First-principles data

Al4Ti3SnTa2Nb2O24 in Pm was studied in Meep, on r²SCAN with the gap of HSE06, where its wire-grid extinction ratio at 193 nm equals 54.2 dB and its wire-grid transmittance at 193 nm equals 28 %.